Simulation summary

transition-state theory on optB88-vdW//r2SCAN+rVV10 predicts that the reaction NH2* + BuSH → SBu* + NH3 (BuSH = butanethiol) on (101) surface of α-cristobalite SiO2 at a coverage of 4.9 NH2 nm⁻² (A = 1.63 nm², P = 10 Pa) (remark: r2SCAN+rVV10 missed its lab check on sticking probabilities; a higher saddle may lie on the way; the slab has a lower form; the surface is metastable, as it has a lower form) has an Arrhenius activation energy of the reaction from the adsorbed state at 250 °C of 1.06 eV, a log10 of the forward rate constant from the adsorbed state (s⁻¹) at 250 °C of 0.6, a common logarithm of the rate coefficient for the reverse process (per second) at 250 °C of 11.7 and a log10 of the probability of reaction per gas-surface collision at 250 °C of -9.9.